## Ag6Al2In [C2/c]
r2SCAN results
formation energy: 0.01 eV per atom